compound & system & theory & remark & result \\
\hline
Hf(OEt)4 adsorbed on bare Ru(0001) & coverage 0.63 per nm², intact & r²SCAN+rVV10 & - & deformation energy of the surface 0.26 eV; deformation energy of the adsorbate 2.61 eV; interaction energy of the deformed adsorbate and surface -6.26 eV; nonlocal dispersion term of the adsorption energy -1.34 eV \\
H2O/fluorinated w-ZnO(10-10) (11.9 F nm⁻²) & undissociated, 0.75 molecules/nm² & r²SCAN+rVV10 & the surface is metastable, as it has a lower form & deformation energy of the surface 0.51 eV; deformation energy of the adsorbate 0.06 eV; interaction energy of the deformed adsorbate and surface -1.45 eV; nonlocal dispersion term of the adsorption energy -0.12 eV; zero-point energy change on adsorption 0.11 eV; highest harmonic wavenumber of the adsorbate 3809 cm-1 \\
EtSH adsorbed on hydroxylated monoclinic HfO2(-111), with 2.3 terminal OH, 2.3 bridging OH and 2.3 H2O per nm² & undissociated, 0.76 molecules/nm² & r²SCAN+rVV10 & - & deformation energy of the surface 0.16 eV; deformation energy of the adsorbate 0.03 eV; interaction energy of the deformed adsorbate and surface -1.16 eV; nonlocal dispersion term of the adsorption energy -0.36 eV \\
NH3 adsorbed on TiN(111), with a full layer of O in the places of the next N & coverage 1.08 per nm², intact & r²SCAN+rVV10 & an idealized termination & deformation energy of the surface 0.73 eV; deformation energy of the adsorbate 0.01 eV; interaction energy of the deformed adsorbate and surface -1.44 eV; nonlocal dispersion term of the adsorption energy -0.13 eV; zero-point energy change on adsorption 0.13 eV; highest harmonic wavenumber of the adsorbate 3577 cm-1 \\
MeNCH2 adsorbed on α-cristobalite SiO2(101) with 4.9 single silanols per nm² & undissociated, 0.61 molecules/nm² & r²SCAN+rVV10 & - & deformation energy of the surface 0.20 eV; deformation energy of the adsorbate 0.01 eV; interaction energy of the deformed adsorbate and surface -0.98 eV; nonlocal dispersion term of the adsorption energy -0.19 eV \\
TiF4 on hydroxylated α-Al2O3(0001) with 15.3 bridging OH per nm² & undissociated, 0.73 molecules/nm² & r²SCAN+rVV10 & - & deformation energy of the surface 0.87 eV; deformation energy of the adsorbate 2.08 eV; interaction energy of the deformed adsorbate and surface -4.21 eV; nonlocal dispersion term of the adsorption energy -0.29 eV; zero-point energy change on adsorption 0.03 eV; highest harmonic wavenumber of the adsorbate 745 cm-1 \\
SiMe3(NEt2) adsorbed on Si(100)-(2×1), with one Cl on each dimer atom & undissociated, 0.85 molecules/nm² & r²SCAN+rVV10 & the gap nearly closes, so it's sensitive to the cell and method & deformation energy of the surface 0.00 eV; deformation energy of the adsorbate 0.00 eV; interaction energy of the deformed adsorbate and surface -0.51 eV; nonlocal dispersion term of the adsorption energy -0.38 eV \\
MeSO3H adsorbed on bare Co(0001) & undissociated, 1.19 molecules/nm² & r²SCAN+rVV10 & at best metastable, as a reacted form is lower in r2SCAN+rVV10 & deformation energy of the surface 0.10 eV; deformation energy of the adsorbate 0.13 eV; interaction energy of the deformed adsorbate and surface -1.08 eV; nonlocal dispersion term of the adsorption energy -0.34 eV \\
Mo(CO)6 adsorbed at the hydroxylated (111) facet of bixbyite-structured Y2O3 bearing 3.1 bridging OH groups per nm² & undissociated, 0.52 molecules/nm² & r²SCAN+rVV10 & a bond of the surface opens & deformation energy of the surface 4.87 eV; deformation energy of the adsorbate 3.10 eV; interaction energy of the deformed adsorbate and surface -9.57 eV; nonlocal dispersion term of the adsorption energy -0.57 eV \\
graphene-adsorbed CF2 (free-standing sheet, no substrate) & undissociated, 0.77 molecules/nm² & r²SCAN+rVV10 & - & deformation energy of the surface 0.00 eV; deformation energy of the adsorbate 0.00 eV; interaction energy of the deformed adsorbate and surface -0.21 eV; nonlocal dispersion term of the adsorption energy -0.12 eV; zero-point energy change on adsorption 0.02 eV; highest harmonic wavenumber of the adsorbate 1190 cm-1 \\
H2 adsorbed on hydroxylated bixbyite In2O3(111), with 3.4 bridging OH per nm² & coverage 0.56 per nm², intact & r²SCAN+rVV10 & - & deformation energy of the surface 0.00 eV; deformation energy of the adsorbate 0.00 eV; interaction energy of the deformed adsorbate and surface -0.12 eV; nonlocal dispersion term of the adsorption energy -0.05 eV; zero-point energy change on adsorption 0.07 eV; highest harmonic wavenumber of the adsorbate 4312 cm-1 \\
SiH3(NiPr2) adsorbed on bare anatase TiO2(101) & coverage 0.86 per nm², intact & r²SCAN+rVV10 & - & deformation energy of the surface 0.05 eV; deformation energy of the adsorbate 0.04 eV; interaction energy of the deformed adsorbate and surface -0.97 eV; nonlocal dispersion term of the adsorption energy -0.45 eV \\